Computed values

formula & symmetry & theory & remark & bulk over shear modulus & longitudinal sound speed [km/s] & transverse sound speed [km/s] & mean sound speed [km/s] & Debye temperature [K] & minimum lattice thermal conductivity [W/(m K)] & observed \\
\hline
Cs2CuVS4 & Fddd & r²SCAN+rVV10 & - & 2.96 & 3.03 & 1.46 & 1.64 & 160 & 0.35 & - \\
InBr3 (indium(III) bromide) & C2/m, monoclinic & r²SCAN+rVV10 & - & 1.76 & 2.43 & 1.38 & 1.53 & 146 & 0.29 & - \\
Zr6NiGe2 & P-62m, hexagonal & r2SCAN & metallic, and in good metals electrons carry most of the heat & 1.97 & 5.44 & 2.99 & 3.33 & 367 & 0.87 & - \\
Sc2GaVO6 & R3, rhombohedral & r²SCAN+U & - & 5.10 & 7.25 & 2.86 & 3.24 & 437 & 1.5 & - \\
LiMgPdSn-type VFeCoAl & - & r2SCAN & metallic, and in good metals electrons carry most of the heat & 1.46 & 7.15 & 4.28 & 4.74 & 620 & 1.7 & - \\
ZrAl2 (zirconium dialuminide) & P63/mmc, hexagonal & r2SCAN & - & 1.23 & 7.45 & 4.66 & 5.13 & 587 & 1.4 & - \\
FeCoP2 & P21/m, monoclinic & r2SCAN & metallic, and in good metals electrons carry most of the heat & 1.51 & 7.86 & 4.66 & 5.16 & 687 & 1.9 & - \\
La4C5Cl2 & C2/m & r2SCAN & metallic, and in good metals electrons carry most of the heat & 2.12 & 4.29 & 2.31 & 2.58 & 279 & 0.66 & - \\
Pd2PtSn & P4/mmm, tetragonal & r2SCAN & metallic, and in good metals electrons carry most of the heat & 2.80 & 4.48 & 2.20 & 2.47 & 292 & 0.77 & - \\
Y3Ni4 & Immm, orthorhombic & r2SCAN & metallic, and in good metals electrons carry most of the heat & 3.01 & 4.55 & 2.18 & 2.46 & 275 & 0.70 & - \\
alpha-quartz GeO2 & P3121 & r2SCAN & - & 1.51 & 4.28 & 2.54 & 2.81 & 350 & 0.91 & longitudinal speed of sound = 4.1 km/s (α-quartz, polycrystal), transverse speed of sound = 2.55 km/s (α-quartz, polycrystal); GeO2 (amorphous): Debye temperature = 309 K (low-temperature limit) \\
SrF3 & Cmcm, orthorhombic & r2SCAN & - & 2.84 & 4.74 & 2.32 & 2.61 & 319 & 0.88 & - \\
CrTi2Se6 & C2/m, monoclinic & r²SCAN+rVV10 & metallic, and in good metals electrons carry most of the heat & 2.22 & 3.34 & 1.77 & 1.98 & 210 & 0.49 & - \\
La2Pt6ZnB & R-3m & r2SCAN & metallic, and in good metals electrons carry most of the heat & 2.80 & 4.03 & 1.98 & 2.23 & 251 & 0.64 & - \\
Sc4Ga2O & P21/m & r2SCAN & metallic, and in good metals electrons carry most of the heat & 1.93 & 5.61 & 3.11 & 3.46 & 384 & 0.91 & - \\
ZnIn2Se2S2 & C2, monoclinic & r²SCAN+rVV10 & - & 1.96 & 3.73 & 2.05 & 2.29 & 232 & 0.51 & - \\
Li2MnP2O7 & P21/c, monoclinic & r²SCAN+U & - & 1.92 & 6.54 & 3.63 & 4.04 & 539 & 1.5 & - \\
HfH2Se & R3m, rhombohedral & r2SCAN & - & 1.49 & 4.89 & 2.91 & 3.22 & 419 & 1.1 & - \\
Rh4IrPt4 & I4/mmm & r2SCAN & metallic, and in good metals electrons carry most of the heat & 2.29 & 5.09 & 2.67 & 2.99 & 365 & 0.98 & - \\
Ca6P3N & R-3, rhombohedral & r²SCAN+rVV10 & - & 2.55 & 5.51 & 2.80 & 3.14 & 316 & 0.71 & - \\
Ta2RhS6 & C2/m, monoclinic & r²SCAN+rVV10 & metallic, and in good metals electrons carry most of the heat & 1.63 & 3.81 & 2.21 & 2.45 & 273 & 0.64 & - \\
Ni17S18 & R-3m, rhombohedral & r2SCAN & metallic, and in good metals electrons carry most of the heat & 2.68 & 5.55 & 2.77 & 3.11 & 382 & 1.1 & - \\
ZrCoAs & F-43m, cubic & r2SCAN & - & 1.82 & 6.08 & 3.43 & 3.81 & 448 & 1.1 & - \\
K4Al2Nb11O20F & I4/mmm, tetragonal & r2SCAN & - & 1.77 & 7.16 & 4.07 & 4.52 & 574 & 1.5 & - \\